Simulation summary

HSE run on SO₂Cl₂ [Fdd2, orthorhombic] finished: computed VBM–CBM gap = 5.2 eV
r²SCAN+rVV10 run on CaAl₂ [P6/mmm, hexagonal] finished: net spin moment = 0.0 Bohr magnetons per atom
r²SCAN, with independent particles run on PbCu₃Ti₂O₇ [P6₃/mcm, hexagonal] finished: optical constant k of the film at 193 nm = 1.37, 193 nm refractive index (RI) of the film = 2.17, layer thickness d (OD = 3, λ = 193 nm) = 77 nm
r²SCAN run on RhSbSe [P2₁3, cubic] finished: net spin moment = 0.0 Bohr magnetons per atom
r²SCAN+rVV10 run on VO₂F [Pnma, orthorhombic], (100)-oriented surface finished: surface energy = 0.2 J m⁻²
vdW-DF3-opt2 run on LaTe₃ [Cmcm, orthorhombic] finished: atomic volume = 32 Å3/atom
HSE run on InGe₂As [Pmn2₁, orthorhombic] finished: computed minimum direct energy gap = 0.40 eV
HSE run on GeSb₄SiO₇(BO₃)₂ [P1, triclinic] finished: static dielectric constant = 4
GGA-PBEsol run on VNiBe₂ [Fm3̄m, cubic], (210)-oriented surface finished: work function = 4.5 eV
r²SCAN run on LuHfN₂ [R3̄m, rhombohedral] finished: D_calc = 12.90 g/cc, formation energy ΔE_cp relative to the most competing phases = -9 meV per atom, cohesive energy E_c = 7.09 eV atom⁻¹, N(E_F) = 0.21 per eV per atom
r²SCAN run on InGaAsP [I2₁2₁2₁, orthorhombic], (110)-oriented surface finished: surface energy = 0.7 J m⁻²
Boltzmann equation in r²SCAN+rVV10 run on AlSiHSe [P3̄m1, trigonal], temperature: 300 finished: Tr(κ_L)/3 at 300 K from DFT (r2SCAN) and the Boltzmann transport equation = 6.67 W/m-K, mean phonon Γ/ω (r2SCAN+vdW, 300 K) = 3.0 %, fraction of the phonon thermal conductivity carried by interband tunneling at 300 K (r2SCAN BTE) = 4.18 %
r²SCAN run on FeNiPt [P3₁12, trigonal] finished: shear modulus = 77 GPa, Young's modulus of elasticity = 206 GPa
r²SCAN run on TlCu₄S₃ [P4/mmm, tetragonal] finished: D_calc = 6.58 g/cc, formation energy ΔE_cp relative to the most competing phases = 6 meV per atom, cohesive energy E_c = 3.62 eV atom⁻¹, N(E_F) = 0.45 per eV per atom
r²SCAN run on LiInSn₂ [P4/mmm, tetragonal] finished: D_calc = 6.20 g/cc, formation energy ΔE_cp relative to the most competing phases = 118 meV per atom, cohesive energy E_c = 2.73 eV atom⁻¹, N(E_F) = 0.41 per eV per atom
the Boltzmann equation for a metal (on r²SCAN's electron-phonon coupling, with PBEsol's spin-orbit correction) run on HfTaSb [Pnma, orthorhombic], spin-orbit: if heavy finished: resistivity due to electron-phonon scattering at 300 K = 71.91 μΩ·cm, minimum over directions of the phonon-limited resistivity ρ at 300 K (r2SCAN, with SOC correction if any) = 57.75 μΩ·cm, r2SCAN electrical resistivity anisotropy ratio (max/min, including any SOC correction) = 1.68, electron λ_mfp(300 K) = 4.6 nm, r2SCAN Drude scattering time τ of electrons at 300 K, including any SOC correction = 11.0 fs, r2SCAN square-wire resistivity ρ (w = 8 nm, T = 300 K, any SOC correction included) = 85.4 μΩ·cm
Boltzmann equation in r²SCAN, with Br's mass set to 126.9 run on Cs₃SrSiS₄Br [P2₁/c, monoclinic], temperature: 300, mass of: Br, mass: 126.9 finished: wave-like tunneling fraction of the lattice thermal conductivity at 300 K from the Boltzmann transport equation in r2SCAN with the mass of one element altered = 65.04 %, Γ_4ph/Γ_total of heat-carrying phonons at 300 K (r2SCAN, BTE, mass of one element changed) = 24.9 %, mean free path Λ_50 at which the normalized cumulative κ_lat reaches 0.5 (r²SCAN BTE, one element's mass modified, T = 300 K) = 1.2 nm, a-axis lattice thermal conductivity κ_lat at 300 K with mass substitution on one element (r2SCAN, phonon BTE) = 0.16 W/m-K, b-direction κ_ph at 300 K from the Peierls–Boltzmann equation at the r²SCAN level, with one element assigned a different atomic mass = 0.24 W/m-K, r²SCAN Boltzmann transport lattice thermal conductivity κ_lat along c at 300 K with an artificial mass for one element = 0.24 W/m-K
optB86b-vdW run on Ni2In-type Cs₂Pt [P6₃/mmc, hexagonal] finished: net spin moment = 0.0 Bohr magnetons per atom
r²SCAN run on ScZrC₂ [R3̄m, rhombohedral], spin-orbit: if heavy finished: r2SCAN logarithmically averaged phonon energy ħω_log, with the spin-orbit coupling correction if any = 44.0 meV, defect-free London length λ_L calculated with r2SCAN, including the spin-orbit correction if any = 39 nm, r2SCAN superconducting coherence length in the clean limit, including any spin-orbit correction = 326 nm, r2SCAN Fermi-surface spread of the superconducting gap Δ_k, including any spin-orbit correction = 83 %, electron–phonon coupling constant times mean square phonon energy (r2SCAN, including any spin–orbit correction) = 1077 meV²
r²SCAN run on Ag₂BeGeS₄ [I4̄, tetragonal] finished: attenuation length at a wavelength of 30.4 nm from time-dependent DFT = 34.1 nm, attenuation length at a wavelength of 58.4 nm from time-dependent DFT = 15.7 nm, reflectance at a wavelength of 30.4 nm from time-dependent density functional theory = 0.32 %, reflectance at a wavelength of 58.4 nm from time-dependent density functional theory = 7.6 %, optical penetration depth at 30.4 nm divided by that at 58.4 nm = 2.2
PBEsol, with HSE06's band energies run on BeP₂ [Pna2₁, orthorhombic], carriers: electrons finished: electron mobility along the highest-mobility axis (full matrix elements) = 700 cm²/Vs, electron mobility weighted by the density-of-states effective mass to the power 3/2 = 700 cm²/Vs, τ_m (electrons) = 150 fs, thermopower magnitude at an electron density of 10¹⁸ cm⁻³ from the same model = 430 μV/K, acoustic-phonon resistivity share ρ_ac/ρ for electrons (nearest 5%) = 5 %, DOS effective mass m*_d of electrons with HSE06 band energies = 1.11 m0
r²SCAN+rVV10 run on double perovskite Cs₂NaBiCl₆ finished: net spin moment = 0.0 Bohr magnetons per atom
r²SCAN run on PbMgSi₂O₆ [C2/c, monoclinic], temperature: 300 finished: largest principal value of the r2SCAN BTE lattice thermal conductivity tensor at 300 K = 5.85 W/m-K, r2SCAN-BTE orientationally averaged lattice thermal conductivity at 300 K in the isotopically pure limit = 4.57 W/m-K, four-phonon (4ph) share of scattering among the phonons responsible for heat transport at 300 K from the Peierls–Boltzmann equation in r2SCAN = 6.0 %, phonon MFP at 50% of cumulative κ_L at 300 K from the Boltzmann transport equation with r2SCAN = 17.1 nm, a-axis lattice thermal conductivity at 300 K (r2SCAN, phonon BTE) = 4.31 W/m-K, κ_ph(300 K) parallel to b from the Peierls–Boltzmann equation at the r²SCAN level = 3.48 W/m-K
GGA-PBEsol run on Na₂BaCaBi₃ [P2₁3, cubic] finished: atomic volume = 34 Å3/atom
HSE run on NaScS₂ [R3̄m, rhombohedral], temperature: 300 finished: κ_L,c (300 K, BTE, HSE06) = 2.85 W/m-K
r²SCAN run on Y2NiZn [Fm-3m] finished: computed VBM–CBM gap = 0.0 eV
r²SCAN+rVV10 run on PbPdO₂ [Imma, orthorhombic] finished: net spin moment = 0.0 Bohr magnetons per atom
time-dependent r²SCAN run on ReRuB₄ [P6̄m2, hexagonal] finished: main EELS peak energy (TDDFT) = 27.4 eV
isotropic Eliashberg theory in r²SCAN run on Cs₂Ag [P2₁/m, monoclinic], spin-orbit: if heavy finished: r2SCAN superconducting transition temperature from isotropic Eliashberg theory including any spin-orbit correction = 0.0 K
Boltzmann equation in r²SCAN run on Pb₄Al₆O₁₂Te [I4̄3m, cubic], temperature: 300 finished: Tr(κ_L)/3 at 300 K from DFT (r2SCAN) and the Boltzmann transport equation = 1.35 W/m-K, lattice contribution to the thermal conductivity along the least conducting axis at 300 K, calculated by solving the BTE with the r²SCAN functional = 1.35 W/m-K, ratio of maximum to minimum directional lattice thermal conductivity at 300 K from the Boltzmann transport equation with the r2SCAN functional = 1.00, average frequency-normalised phonon broadening at 300 K at the r2SCAN level = 4.8 %
r²SCAN+rVV10 run on Au3AsS3 [P-43m], (111) surface finished: surface energy = 0.4 J m⁻²
r²SCAN run on A15 Nb₃Au (remark: the magnetic order is undecided) finished: net spin moment = 0.2 Bohr magnetons per atom